According to PBEsol, Co (P63/mmc) ([10-10] tensile deformation with full transverse and shear relaxation) (remark: not checked against measurements; in PBEsol an instability sets in before the peak) has an engineering strain corresponding to the ideal tensile strength of 22.5 %. According to HSE06-D3(BJ)//r2SCAN+rVV10, the reaction O-InMe(dmp)* + H2O → O-In(OH)(dmp)* + CH4 (co-reactant's ligand exchange; following O-H* + InMe2(dmp) → O-InMe(dmp)* + CH4; the grafted In is bonded to one O of the surface; dmp = 3-dimethylaminopropyl) on α-cristobalite SiO2(101) surface with 4.9 single silanol groups/nm² (computational cell spanning 1.63 nm^2) has an E_LUMO of the reacted slab vs. vacuum (any gas-phase product removed) of -0.81 eV. At the r2SCAN level, one impact of a neutral 75 eV Ar atom on clean Cu(111) surface (normally incident, offset 0.1 Å from the centre of the widest interatomic gap at the top, straight-line path 1.36 Å from an outermost Cu and 1.47 Å from a second outermost Cu, Ts = 0 K, at maximum projectile force) (remark: not checked against measurements; one trajectory, not a mean) shows a potential energy U, with U = 0 for the slab at rest and the projectile infinitely far away of 36.24 eV. According to RPBE ΔSCF on r2SCAN+rVV10 geometries, an N atom (bonded to H, and to 3 Ru of the surface) of intact adsorbed NH on O-precovered Ru(0001) (0.25 ML, hcp sites, 2×2) (coverage 0.99 × 10¹⁴ cm⁻²) has a N 1s binding energy (referenced to the Fermi level, calibrated to one measured line) of 397.53 eV. At the rev-vdW-DF2 level, the surface reaction of acac ligands with adsorbed H2O2 to adsorbed Hacac and OOH on Pt(111) (Hacac: acetylacetone (enol), acac: acetylacetonate) (remark: this method missed its lab check; a lower minimum lies just before the saddle; the top lies below the separated reactants or products) shows a barrier height from the separately adsorbed reactants of -0.18 eV. At the (RPA+rSE)@PBEsol//r2SCAN+rVV10 level, the reaction HF(g) → HF(surface, split or whole) on α-MoO3(010) (initially bare) at a coverage of 5.4 HF/nm² (in-plane supercell area: 1.29 nm2) (remark: not checked against measurements; a rebuilt layer, which a real surface needn't reach; rSE may overbind here; the slab may be too thin) shows an average reaction energy from zero to this coverage of -0.59 eV. At the r2SCAN level, an O atom (bonded to 3 In and 1 Ga; 3.12 Å from the defect) at interstitial H (charge +1; as a hydroxyl; nearest metals In at 2.6 Å, Zn at 2.7 Å, In at 2.8 Å, In at 2.8 Å and Ga at 2.9 Å) in a-In–Ga–Zn–O with cation ratio In:Ga:Zn = 5:1:6 (remark: not checked against measurements; a learned potential made the glass; without the cell's charged background, about 0.2 eV higher per unit of positive charge; with the core hole its sign may differ) shows an O 1s binding energy shift in the initial-state approximation, relative to the O mean in the pristine film of 0.42 eV and an O 1s BE shift (initial state only, same atom, defective minus pristine) of 0.06 eV. At the ωB97X-D3(BJ) level, the gas-phase oxidative addition of N2H4 to CuI to form Cu(NH2)2I (remark: spin-contaminated; the path may end in a higher isomer of the product) shows a N···N separation in the product (cleaved bond) of 3.61 Å, a Mayer bond order of the broken N–N bond in the product of 0.06, a Cu-N distance of the shorter new bond in the product of 1.80 Å, a MBO of the shorter newly formed Cu–N bond in the product of 1.02, a copper–nitrogen separation, longer new bond in the product of 1.88 Å and a Cu-N Mayer bond order of the longer new bond in the product of 0.69.